Computed values

| compound | symmetry | case | method | ¹⁷O Fermi contact term [MHz] | anisotropic ¹⁷O hyperfine coupling constant b (A∥ = a + 2b) [MHz] | eQV_zz/h at the ¹⁷O nucleus [MHz] | Voronoi spin population of the atom [electrons] |
|---|---|---|---|---|---|---|---|
| quartz (SiO$_2$) | No. 154 | Si-site Cu, charge -2, spin 1/2, about C2 symmetry, nucleus: O with 2 Si at 1.59 to 1.64 Å, 4.37 Å from the atom with the most spin, mean of 2 alike | DD-PBE0 on HSE06 geometries | -1.69 | -0.26 | -5.39 | 0.001 |